Simulation summary

Within LDA, SnSSe (space group P3̄m1, no. 164) (+1.5% biaxial strain in the (0001) plane, other dimensions held) is found to have an average electron effective mass of 0.31 m_e.